compound  symmetry  system  functional  remark  result  expt.
Rh<sub>2</sub>CuYC  P4/mmm  -  MS1  -  near-Fermi-level density of states (DOS, window half-width ≈ 0.2 eV) 0.540 states/eV per atom  -
AlGa<sub>3</sub>N<sub>3</sub>As  P3m1  -  HISS+SOC  -  near-Fermi-level density of states (DOS, window half-width ≈ 0.2 eV) 0.060 states/eV per atom  -
Al<sub>4</sub>Pt<sub>2</sub>Co  R-3m  +2.4% biaxial strain in the (0001) plane  DFT-PBEsol  -  near-Fermi-level density of states (DOS, window half-width ≈ 0.2 eV) 0.199 states/eV per atom; strain energy 16.34 meV/atom; mean in-plane normal stress in the tension-positive convention 7.332 GPa  -
Cu<sub>3</sub>Ag<sub>2</sub>Ge  R-3m  -  hybrid DFT (HSE06)  -  near-Fermi-level density of states (DOS, window half-width ≈ 0.2 eV) 0.272 states/eV per atom  -
BAl<sub>3</sub>P<sub>3</sub>Sb  Pmm2  -  AM05  -  near-Fermi-level density of states (DOS, window half-width ≈ 0.2 eV) 0.151 states/eV per atom  -
TaTiGe  I4/mmm  -  HSE12s  -  near-Fermi-level density of states (DOS, window half-width ≈ 0.2 eV) 0.409 states/eV per atom  -
CoZr<sub>5</sub>  P4/mmm  -  r2SCAN+rVV10  -  near-Fermi-level density of states (DOS, window half-width ≈ 0.2 eV) 1.051 states/eV per atom  -
AgRbAsCl<sub>6</sub>  C2  on the lattice of KAgAsCl6  optB88-vdW  doubtful: the average over energy may be far from the value at the Fermi level itself, and can even change the other way  near-Fermi-level density of states (DOS, window half-width ≈ 0.2 eV) 0.531 states/eV per atom  -
MgTi  P-6m2  -  r2SCAN+rVV10  -  near-Fermi-level density of states (DOS, window half-width ≈ 0.2 eV) 0.688 states/eV per atom  -
TlAg<sub>2</sub>BSe<sub>4</sub>  I-4  -  DFT-PBEsol  -  near-Fermi-level density of states (DOS, window half-width ≈ 0.2 eV) 0.067 states/eV per atom; arithmetic mean of the Voigt and Reuss shear moduli 15.97 GPa; isotropic Young's modulus in the Voigt–Reuss–Hill (VRH) scheme 44.09 GPa; C11 78.83 GPa; C12 54.01 GPa; C13 53.75 GPa  -
BaSbP  Cmmm  at 4.5 GPa  MVS  doubtful  near-Fermi-level density of states (DOS, window half-width ≈ 0.2 eV) 0.230 states/eV per atom  -
RhCu2Al4  Cmmm  -  DFT-PBEsol  -  near-Fermi-level density of states (DOS, window half-width ≈ 0.2 eV) 0.249 states/eV per atom; arithmetic mean of the Voigt and Reuss shear moduli 84.97 GPa; isotropic Young's modulus in the Voigt–Reuss–Hill (VRH) scheme 211.7 GPa; ν<sub>VRH</sub> 0.246; speed of sound (longitudinal, polycrystalline) 6.681 km/s; shear sound speed (polycrystalline) 3.879 km/s  -
GaAuSSe  R3m  -  MGGAC  -  near-Fermi-level density of states (DOS, window half-width ≈ 0.2 eV) 0.430 states/eV per atom  -
V<sub>2</sub>TiTaN<sub>4</sub>  Pmm2  -  DFT (r2SCAN)  -  near-Fermi-level density of states (DOS, window half-width ≈ 0.2 eV) 0.543 states/eV per atom  -
Ba2IrAgC  P4/mmm  -  SOGGA  -  near-Fermi-level density of states (DOS, window half-width ≈ 0.2 eV) 0.450 states/eV per atom  -
C15 Cr<sub>2</sub>Nb  Fd-3m  +0.8% uniaxial strain along [001]  LAK  -  near-Fermi-level density of states (DOS, window half-width ≈ 0.2 eV) 0.919 states/eV per atom; strain energy 0.375 meV/atom; uniaxial stress (tension positive) 1.098 GPa  -
CuZnLaCa  P3m1  -  HSE03+SOC  -  near-Fermi-level density of states (DOS, window half-width ≈ 0.2 eV) 0.778 states/eV per atom  -
CaSr  R-3m  on the lattice of BaCa  r2SCAN+D3(BJ)  -  near-Fermi-level density of states (DOS, window half-width ≈ 0.2 eV) 1.271 states/eV per atom; ⟨v<sub>F</sub>⟩ 3.987 10⁵ m/s  -
W<sub>3</sub>As<sub>4</sub>  I4/mmm  -  hybrid DFT (HSE06)  -  near-Fermi-level density of states (DOS, window half-width ≈ 0.2 eV) 0.519 states/eV per atom  -
fluorite-type CoSi<sub>2</sub>  Fm-3m  -1% biaxial strain in the (001) plane  DFT (r2SCAN)  -  near-Fermi-level density of states (DOS, window half-width ≈ 0.2 eV) 0.323 states/eV per atom; ⟨v<sub>F</sub>⟩ 7.820 10⁵ m/s; Drude ħω_p (rms average over x, y and z) 6.586 eV; basal-plane Drude plasma energy ħω_p 6.543 eV; ω<sub>p</sub> ∥ c 6.672 eV; orientation-averaged ρλ product 9.303 10⁻¹⁶ Ω m²  unstrained CoSi2 (Fm-3m): plasma energy 5.8 eV (optical)
Hf<sub>2</sub>Mg<sub>2</sub>AsP<sub>3</sub>  Pm  at 6 GPa  optB86b-vdW  -  near-Fermi-level density of states (DOS, window half-width ≈ 0.2 eV) 0.175 states/eV per atom  -
AgV  Pmma  -  vdW-DF3-opt2  -  near-Fermi-level density of states (DOS, window half-width ≈ 0.2 eV) 0.963 states/eV per atom; ⟨v<sub>F</sub>⟩ 2.976 10⁵ m/s  -
Mo<sub>4</sub>TiNb  Cmmm  -  optB88-vdW  -  near-Fermi-level density of states (DOS, window half-width ≈ 0.2 eV) 0.591 states/eV per atom  -
RePt8  I4/mmm  -  r2SCAN+SOC  -  near-Fermi-level density of states (DOS, window half-width ≈ 0.2 eV) 1.104 states/eV per atom  -